formula & space group & system & method & remark & result \\
\hline
monoclinic ZrO$_2$ & - & complex of calcium substituting for zirconium and germanium substituting for zirconium (Ca$_{\mathrm{Zr}}$–Ge$_{\mathrm{Zr}}$), lowest-energy configuration for each charge state & HSE & the pair may not be bound; its two charges lie on unlike sites or axes; not checked against measurements & CTL (-2/-4) referenced to the valence band edge, cell volume changed hydrostatically by -1.5% 4.387 eV; CTL (-2/-4) referenced to the valence band edge, cell volume changed hydrostatically by +1.5% 4.131 eV; (-2/-4) charge transition level above the VBM at -2% biaxial strain in the (001) plane 4.669 eV; (-2/-4) charge transition level above the VBM at +2% biaxial strain in the (001) plane 3.893 eV; (-2/-4) charge transition level above the VBM at -1% strain under uniaxial stress along [100] 4.323 eV; (-2/-4) charge transition level above the VBM at +1% strain under uniaxial stress along [100] 4.177 eV \\
ZB GaAs & - & complex of beryllium substituting for gallium and sulfur substituting for arsenic (Be$_{\mathrm{Ga}}$–S$_{\mathrm{As}}$), charge 0, C3v symmetry, local vibrational mode: the 2nd highest of 2 & r²SCAN & - & harmonic frequency ω 363 cm⁻¹; harmonic vibrational frequency (64-site supercell, single k-point) 351 cm⁻¹ \\
alpha-Al$_2$O$_3$ & No. 167 & complex of magnesium substituting for aluminum and zinc substituting for aluminum (Mg$_{\mathrm{Al}}$–Zn$_{\mathrm{Al}}$), charge +1, spin 3/2, about C1 symmetry, nucleus: Zn with 5 O at 1.90 to 2.07 Å, part of the defect, 5.62 Å from the atom with the most spin & PBEsol on HSE06 geometries & the isotropic part lacks core polarization & a$_{iso}$(⁶⁷Zn) -15.9 MHz; ⁶⁷Zn dipolar hyperfine coupling T (A∥ = a$_{iso}$ + 2T) -3.27 MHz \\
amorphous In-Ga-O with In:Ga = 1:5 & - & O atom (bonded to 3 Ga; 2.84 Å from the defect) (the lower in coupling of 2 such) at an O vacancy with two H 3.9 and 4.1 Å away (charge 0; as two H on metals; the missing O was bonded to 3 Ga; the metals nearest to the vacant site are Ga at 2.1 Å, Ga at 2.1 Å, Ga at 2.8 Å, Ga at 2.9 Å and Ga at 2.9 Å) & HSE06 on r²SCAN geometries & such values missed their lab check; a learned potential made the glass; includes a lasting rearrangement of the glass & ¹⁷O QCC (C_Q) 5.03 MHz \\
amorphous In-Ga-O with In:Ga = 3:1 & - & O atom (bonded to 3 In at 2.07 to 2.15 Å), pristine structure from quench run 6 & r²SCAN with semicore states & such values missed their lab check; a learned potential made the glass & ¹⁷O QCC (C_Q) 4.58 MHz \\
C1 Zr1 & No. 225 & sodium substituting for zirconium (Na$_{\mathrm{Zr}}$) & r²SCAN & not checked against measurements & defect formation energy of dissolved Na, chemical potentials fixed by bulk Na and bulk Zr 7.18 eV \\
C1 Ti1 & No. 225 & iron diffusion by exchange with a vacancy, substituting for C, as a complex with a vacant C site & RPBE on r²SCAN geometries & the same calculation in r2SCAN missed its lab check; a lower path may be missing & activation energy of diffusion at a fixed vacancy concentration 1.68 eV \\
wurtzite AlN & No. 186 & iridium substituting for aluminum (Ir$_{\mathrm{Al}}$), charge 0, spin 1, about C3v symmetry, nucleus: Ir with 4 N at 2.06 to 2.07 Å, part of the defect and with the most spin & r²SCAN on HSE06 geometries & - & spin-up minus spin-down electron count in the atom's Voronoi cell 1.186 electrons \\
hydroxyl-free, siloxane-reconstructed α-quartz SiO$_2$(0001) surface & - & surface Si atom (bonded to 3 O, and to N of the adsorbate; 0.5 Å below the adsorbate-free surface's top heavy atom) beside the adsorbed product of the step Hf(NEtMe)4 → Hf(NEtMe)3* + NEtMe*, adsorbate coverage of 0.70 per nm² & r²SCAN on r²SCAN+rVV10 geometries & the product may have lower forms; less sure, as electrons probably drifted into a level that the hole pulls down & final-state partial charge on Si from Bader analysis, including the charge of the core hole 3.19 e \\
IrO2 & P42/mnm & Fe on Ir's site & optB86b-vdW on r²SCAN geometries & not checked against measurements & defect formation energy of dissolved Fe, chemical potentials fixed by bulk Fe and bulk Ir -1.10 eV \\
antipolar orthorhombic (Pbca) HfO2 with Gd on 6.25% of the cation sites and compensating vacancies on 1.56% of the O sites & - & clamped to the polar phase's (111) plane at 0% biaxial strain, in its own lowest orientation, one quasi-random Hf30Gd2O63 cell & HSE06 on r²SCAN+rVV10 geometries & not checked against measurements; 4f levels left out & highest occupied state relative to that of the polar Pca2_1 film (anion alignment) -0.12 eV; conduction-band offset relative to the polar Pca21 film (anion-aligned) 0.56 eV \\
diamond cubic Si & - & complex of a substitutional nitrogen atom and a substitutional selenium atom (N$_{\mathrm{Si}}$–Se$_{\mathrm{Si}}$), charge 0, spin 1/2, about C3v symmetry, nucleus: Si with 4 Si at 2.35 to 2.37 Å, 3.75 Å from the atom with the most spin, mean of 6 alike & PBEsol on HSE06 geometries & the cell is far too small for this state; sensitive to the k-mesh; the isotropic part lacks core polarization & ²⁹Si a$_{iso}$ -12.1 MHz; axial spin-dipolar term b of the ²⁹Si A-tensor (A∥ = a$_{iso}$ + 2b) -0.51 MHz \\
the gas-phase abstraction RuH2(PF3)4 + NH2 → RuH(PF3)4 + NH3 & - & - & ωB97M-V//ωB97X-D3(BJ) & this method missed its lab check on transition metals' reaction enthalpies & heat of reaction ΔH at 298 K -121.8 kJ mol⁻¹; Gibbs free energy change for the reaction at 100 °C and 1 bar -122.6 kJ mol⁻¹; Gibbs free energy change for the reaction at 200 °C and 1 bar -122.6 kJ mol⁻¹; Gibbs free energy change for the reaction at 300 °C and 1 bar -122.5 kJ mol⁻¹; Gibbs free energy change for the reaction at 400 °C and 1 bar -122.3 kJ mol⁻¹ \\
solution-phase reaction HBr + Zn(OH)(SeH)(H$_2$O)$_2$ → ZnBr(OH)(H$_2$O)$_2$ + SeH$_2$ (solvent: water) & - & 1 mol dm⁻³ in pure water, undissociated forms, no explicit solvent & r²SCAN-D4/SMD//B3LYP-D4 & checked against only a few measurements & ΔG of reaction (25 °C) -55.3 kJ mol⁻¹ \\
4H-SiC & - & complex of gallium substituting for silicon and a carbon self-interstitial (Ga$_{\mathrm{Si}}$–C$_{\mathrm{i}}$), lowest-energy configuration for each charge state & r²SCAN & not checked against measurements & trace of the relaxation volume tensor for q = +1, E$_F$ at the VBM 15.0 Å³; Ω$_{rel}$ for q = +1 with E$_F$ at the conduction-band minimum 15.4 Å³; biaxial strain coefficient of the formation energy ((001) plane, tensile strain positive) in charge state +1, Fermi energy at the valence-band maximum -334 meV/%; minimum ∂E$_{form}$/∂ε over orientations, uniaxial tension along [100] with lateral relaxation, charge state +1, Fermi level at E$_v$ -136 meV/%; max. dE_f/dε over orientations (uniaxial stress ∥ [100], tensile ε > 0, q = +1, E$_F$ = E$_{VBM}$) -133 meV/% \\
InGaZnO4 (R3m) with Sb on 11.1% of the Ga sites (1.4×10²¹ cm⁻³) & - & crystal with Ga and Zn in separate layers, periodic array of neutral dopants, at the undoped r2SCAN lattice, site symmetry m, no spin-orbit coupling & r²SCAN & not checked against measurements; another form is close in energy, and other methods may prefer it & ΔE$_{VBM}$ (doped minus undoped, host cores aligned) 0.000 eV; unfolded spectral weight of the valence band maximum 97 %; Sb character of the VBM 0.1 % \\